First-principles data

## C10H5BrO3 (P-1)
r2SCAN+rVV10 results
bandgap pressure coefficient α_P: -122 meV/GPa
calculated dE_g/d ln V: 1.69 eV
calculated direct band gap deformation potential ∂E_g,dir/∂ln V: 1.29 eV
bulk modulus B: 13.9 GPa

## W3MoSe4S4 (P-6m2)
r2SCAN+rVV10 results
bandgap pressure coefficient α_P: -19.6 meV/GPa
calculated dE_g/d ln V: 0.79 eV
calculated direct band gap deformation potential ∂E_g,dir/∂ln V: -1.81 eV
bulk modulus B: 40.3 GPa

## PtGeTe (Pca21)
r2SCAN meta-GGA results
bandgap pressure coefficient α_P: 8.9 meV/GPa
calculated dE_g/d ln V: -1.05 eV
calculated direct band gap deformation potential ∂E_g,dir/∂ln V: -0.24 eV
bulk modulus B: 118 GPa

## trigonal SrSiTeO₆ (P3̄1c)
r2SCAN meta-GGA results
bandgap pressure coefficient α_P: 48.8 meV/GPa
calculated dE_g/d ln V: -5.47 eV
calculated direct band gap deformation potential ∂E_g,dir/∂ln V: -5.71 eV
bulk modulus B: 112 GPa

## trigonal SrZrAs₂O₈ (P3̄m1)
r2SCAN meta-GGA results
bandgap pressure coefficient α_P: 45.6 meV/GPa
calculated dE_g/d ln V: -3.23 eV
calculated direct band gap deformation potential ∂E_g,dir/∂ln V: -2.70 eV
bulk modulus B: 70.8 GPa

## cubic ZrMg₆O₈ (Fm3̄m)
r2SCAN meta-GGA results
bandgap pressure coefficient α_P: 62.5 meV/GPa
calculated dE_g/d ln V: -8.53 eV
calculated direct band gap deformation potential ∂E_g,dir/∂ln V: -8.67 eV
bulk modulus B: 137 GPa

## orthorhombic Ge₄Te₉ (Pca2₁)
r2SCAN+rVV10 results
bandgap pressure coefficient α_P: -66.0 meV/GPa
calculated dE_g/d ln V: 0.82 eV
calculated direct band gap deformation potential ∂E_g,dir/∂ln V: 0.82 eV
bulk modulus B: 12.4 GPa

## tetragonal AlInAg₂Te₄ (I4̄)
r2SCAN+rVV10 results
bandgap pressure coefficient α_P: 68.3 meV/GPa
calculated dE_g/d ln V: -3.22 eV
calculated direct band gap deformation potential ∂E_g,dir/∂ln V: -3.22 eV
bulk modulus B: 47.1 GPa

## V3O5F (Pmn21)
r2SCAN+U results
bandgap pressure coefficient α_P: -11.6 meV/GPa
calculated dE_g/d ln V: 2.14 eV
calculated direct band gap deformation potential ∂E_g,dir/∂ln V: 2.01 eV
d(log moment)/d(log volume): 0.23
bulk modulus B: 185 GPa

## Na4ZrMo4O16 (I41/a)
r2SCAN meta-GGA results
bandgap pressure coefficient α_P: 13.7 meV/GPa
calculated dE_g/d ln V: -0.74 eV
calculated direct band gap deformation potential ∂E_g,dir/∂ln V: -0.74 eV
bulk modulus B: 54.2 GPa

## monoclinic SnNa₄O₃ (Cc)
r2SCAN meta-GGA results
bandgap pressure coefficient α_P: 5.2 meV/GPa
calculated dE_g/d ln V: -0.20 eV
calculated direct band gap deformation potential ∂E_g,dir/∂ln V: -0.57 eV
bulk modulus B: 38.5 GPa

## monoclinic Ti₂HfMg₃N₆ (C2/m)
r2SCAN meta-GGA results
bandgap pressure coefficient α_P: -5.5 meV/GPa
calculated dE_g/d ln V: 1.14 eV
calculated direct band gap deformation potential ∂E_g,dir/∂ln V: 0.77 eV
bulk modulus B: 208 GPa

## NaSr3NbO6 (R-3c)
r2SCAN meta-GGA results
bandgap pressure coefficient α_P: 7.9 meV/GPa
calculated dE_g/d ln V: -0.80 eV
calculated direct band gap deformation potential ∂E_g,dir/∂ln V: -0.80 eV
bulk modulus B: 101 GPa

## BaLaBiO4 (Imma)
r2SCAN meta-GGA results
bandgap pressure coefficient α_P: 7.8 meV/GPa
calculated dE_g/d ln V: -0.74 eV
calculated direct band gap deformation potential ∂E_g,dir/∂ln V: -1.60 eV
bulk modulus B: 94.6 GPa

## orthorhombic CoMg₁₄CuO₁₆ (Pmmm)
r2SCAN+U results
bandgap pressure coefficient α_P: -6.7 meV/GPa
calculated dE_g/d ln V: 1.13 eV
d(log moment)/d(log volume): 0.06
bulk modulus B: 169 GPa

## rhombohedral SnGe₆Se₈ (R3̄)
r2SCAN+rVV10 results
bandgap pressure coefficient α_P: -73.5 meV/GPa
calculated dE_g/d ln V: 1.64 eV
calculated direct band gap deformation potential ∂E_g,dir/∂ln V: 2.21 eV
bulk modulus B: 22.4 GPa

## orthorhombic SnO₂ (Pbcn)
r2SCAN meta-GGA results
bandgap pressure coefficient α_P: 62.9 meV/GPa
calculated dE_g/d ln V: -12.2 eV
calculated direct band gap deformation potential ∂E_g,dir/∂ln V: -12.3 eV
bulk modulus B: 194 GPa
measured: SnO2 (cassiterite, P42/mnm): bulk modulus = 200 GPa (isothermal)

## AgSbSO2F6 (P21/c)
r2SCAN meta-GGA results
bandgap pressure coefficient α_P: -108 meV/GPa
calculated dE_g/d ln V: 2.06 eV
calculated direct band gap deformation potential ∂E_g,dir/∂ln V: 2.06 eV
bulk modulus B: 19.1 GPa

## n = 2 Ruddlesden–Popper Ti₂Sr₃O₇
r2SCAN meta-GGA results
bandgap pressure coefficient α_P: 12.8 meV/GPa
calculated dE_g/d ln V: -1.98 eV
calculated direct band gap deformation potential ∂E_g,dir/∂ln V: -1.05 eV
bulk modulus B: 154 GPa

## tetragonal Cd₂TeS (P4̄m2)
r2SCAN+rVV10 results
bandgap pressure coefficient α_P: 34.9 meV/GPa
calculated dE_g/d ln V: -1.79 eV
calculated direct band gap deformation potential ∂E_g,dir/∂ln V: -1.79 eV
bulk modulus B: 51.3 GPa

## BaMgO2 (P4/nmm)
r2SCAN meta-GGA results
bandgap pressure coefficient α_P: 12.5 meV/GPa
calculated dE_g/d ln V: -1.24 eV
calculated direct band gap deformation potential ∂E_g,dir/∂ln V: -1.04 eV
bulk modulus B: 99.0 GPa

## C16H18Cu3N2O18P4 (P-1)
r2SCAN+rVV10 results
bandgap pressure coefficient α_P: 21.2 meV/GPa
calculated dE_g/d ln V: -0.46 eV
calculated direct band gap deformation potential ∂E_g,dir/∂ln V: -0.46 eV
d(log moment)/d(log volume): -0.02
bulk modulus B: 21.6 GPa

## rhombohedral HfCr₃GaSe₈ (R3m)
r2SCAN meta-GGA results
bandgap pressure coefficient α_P: -1.2 meV/GPa
calculated dE_g/d ln V: 0.07 eV
calculated direct band gap deformation potential ∂E_g,dir/∂ln V: 0.07 eV
d(log moment)/d(log volume): 0.41
bulk modulus B: 56.2 GPa

## hexagonal WNa₆P₄ (P6₃mc)
r2SCAN meta-GGA results
bandgap pressure coefficient α_P: 11.9 meV/GPa
calculated dE_g/d ln V: -0.38 eV
calculated direct band gap deformation potential ∂E_g,dir/∂ln V: -0.32 eV
bulk modulus B: 32.0 GPa

## monoclinic TiPN₃ (C2/c)
r2SCAN meta-GGA results
bandgap pressure coefficient α_P: 4.9 meV/GPa
calculated dE_g/d ln V: -1.13 eV
bulk modulus B: 231 GPa

## Sr3ZrTi2O9 (P-3m1)
r2SCAN meta-GGA results
bandgap pressure coefficient α_P: 14.5 meV/GPa
calculated dE_g/d ln V: -2.59 eV
calculated direct band gap deformation potential ∂E_g,dir/∂ln V: -2.94 eV
bulk modulus B: 179 GPa

## orthorhombic GeS₂ (Fdd2)
r2SCAN+rVV10 results
bandgap pressure coefficient α_P: -5.9 meV/GPa
calculated dE_g/d ln V: 0.12 eV
calculated direct band gap deformation potential ∂E_g,dir/∂ln V: 0.23 eV
bulk modulus B: 20.3 GPa
measured: GeS2 (amorphous): bulk modulus = 13.5 GPa

## monoclinic Ag₂CeTl₂Te₄ (C2/m)
r2SCAN+rVV10 results
bandgap pressure coefficient α_P: 24.6 meV/GPa
calculated dE_g/d ln V: -0.86 eV
calculated direct band gap deformation potential ∂E_g,dir/∂ln V: -0.96 eV
bulk modulus B: 34.8 GPa

## Ca2Ru2O7 (Ima2)
r2SCAN meta-GGA results
bandgap pressure coefficient α_P: -1.4 meV/GPa
calculated dE_g/d ln V: 0.21 eV
calculated direct band gap deformation potential ∂E_g,dir/∂ln V: 0.19 eV
d(log moment)/d(log volume): 0.05
bulk modulus B: 156 GPa

## orthorhombic CrScZnO₄ (Imma)
r2SCAN+U results
bandgap pressure coefficient α_P: 8.2 meV/GPa
calculated dE_g/d ln V: -1.45 eV
calculated direct band gap deformation potential ∂E_g,dir/∂ln V: -1.52 eV
d(log moment)/d(log volume): 0.20
bulk modulus B: 178 GPa

## triclinic FeGeSi₃₀ (P1)
r2SCAN meta-GGA results
bandgap pressure coefficient α_P: -2.9 meV/GPa
calculated dE_g/d ln V: 0.28 eV
bulk modulus B: 96.0 GPa

## rhombohedral BiY₆O₁₂ (R3̄)
r2SCAN meta-GGA results
bandgap pressure coefficient α_P: 3.2 meV/GPa
calculated dE_g/d ln V: -0.49 eV
calculated direct band gap deformation potential ∂E_g,dir/∂ln V: -0.49 eV
d(log moment)/d(log volume): 0.15
bulk modulus B: 153 GPa